DFT-HSE06 run on SiO2/4H-SiC (polar faces), C atom (bonded to 1 C at 1.52 Å and 3 Si at 1.97 to 1.98 Å; 1.6 Å from the defect's centre; 5.9 Å into the 4H-SiC from the interface at the C face (000-1) of 4H-SiC) at a Si vacancy (charge +2; 6.4 Å into the 4H-SiC from the interface at the C face (000-1) of 4H-SiC) in a stack (remark: one small model of the interface; atoms move off their sites) finished: IAO partial charge on C in the ground state = -0.72 e